DFT results

Q: What does LC-ωPBE-D3(BJ)/SMD//B3LYP-D4 give for the Ti–N hydrolysis step in wet etching of surface-oxidized titanium nitride by aqueous acid (H3O⁺ on the Ti(OH)3-NHTi(OH)3 cluster) (3 further explicit waters, etchant at 1 mol/L, hydrolysis) (remark: this method missed its lab check; no saddle was found, so a constrained structure stands in for it; includes the metal's uptake of water; the metal may hold too few waters; forms with a further bridge, which can be much lower, were left out)?
A: The transition-state Gibbs energy with respect to the separated reactants (Ti–N scission, 25 °C) is -10.2 kJ mol⁻¹.

Q: What does HSE06 on r2SCAN geometries give for one excess Mo atom in organosilicate low-k dielectric (SiCOH) with 1/4 of bridges as CH2 (charge 0, mean over cells' lowest sites) (remark: not checked against measurements; the glass is a bond-switching model)?
A: The formation energy with μ_Mo set to the energy of an isolated Mo atom is -0.71 eV.

Q: What does rev-vdW-DF2 give for the reaction AlH(Me-amd)* → AlH* + Me-amd* on Al-terminated Ni2Al3(10-11) (Me-amd: N,N'-dimethylacetamidinate)?
A: The d(Al–N) at the transition state for the bond being cleaved is 2.63 Å, the absolute value of the transition-state imaginary frequency, frozen slab is 106 cm-1 and the ZPE correction to Ea,fwd is 0.00 eV.

Task: estimate the r2SCAN+rVV10//rev-vdW-DF2 result for the reaction MoO2Cl2* + SiI3* → MoO2Cl* + SiClI3* on the Si-terminated Mo5Si3(110) surface (remark: this method puts whole depositions too far uphill).
Answer: ΔEr (each adsorbed species calculated separately) -0.54 eV

Task: estimate the LC-ωPBE-D3(BJ)/SMD//B3LYP-D4 result for the aqueous cleavage of the Si-C bond of Si(OH)F2-CH2SiH3 (a cluster model of SiC or SiCO) by HF with H3O⁺ (3 further explicit waters, etchant at 1 mol/L, its parts already together, an alternative to the lowest path found, associative path) (remark: this method missed its lab check).
Answer: effective activation Gibbs energy at 25 °C (maximum rise above the lowest preceding minimum, reactants included) 157.6 kJ mol⁻¹

Task: estimate the r2SCAN+rVV10//rev-vdW-DF2 result for SiH4 adsorbed on Si-terminated CoSi2(111) precovered with 0.7 iPr-dad per nm² (1.49 nm² cell, iPr-dad: 1,4-diisopropyl-1,4-diazabutadiene) (remark: the same calculation in rev-vdW-DF2 missed its lab check on clean surfaces; the clean surface's cell may differ in width).
Answer: change in adsorption energy relative to the clean surface (positive = weaker binding) -0.05 eV

Task: estimate the HSE06 on r2SCAN geometries result for an O atom (bonded to 2 In and 2 Zn; 2.89 Å from the defect) at an O vacancy with one H 2.4 Å away (charge -1; as H on metal; the missing O was bonded to 1 In and 3 Zn; the metals nearest to the vacant site are In at 1.7 Å, Zn at 1.8 Å, Zn at 2.0 Å, Zn at 2.3 Å and In at 3.3 Å) in amorphous In-Zn mixed oxide with a molar In-to-Zn ratio of 1:3 (remark: such values missed their lab check; a learned potential made the glass; it may ionize in a larger cell; metals trap two of the electrons, and in HSE06 such forms are almost never as stable as charge +1).
Answer: oxygen-17 quadrupolar coupling C_Q -3.06 MHz

Q: What does harmonic transition-state theory on rev-vdW-DF2 give for scission of surface-bound Hf(NH3)I3 into surface-bound HfI3 and NH3 on the Hf/N termination of HfN(100) (remark: this method missed its lab check on barriers; a lower minimum than the products' lies just after the saddle)?
A: The common logarithm of the rate constant of the back reaction in s⁻¹ per site, at 300 °C and unit coverages is 7.3.